formula; functional; remark; distance to the nearest Rh atom (at the easiest hop's saddle) [Å]; height above the clean surface's outermost atom (at the easiest hop's saddle) [Å]; Bader charge (at the easiest hop's saddle) [e]; magnitude of its Hirshfeld spin moment (at the easiest hop's saddle) [μB]
single Ir adatom on the Rh(110) surface; PBEsol; functionals disagree on its spin; 2.37; 1.10; -0.17; 0.00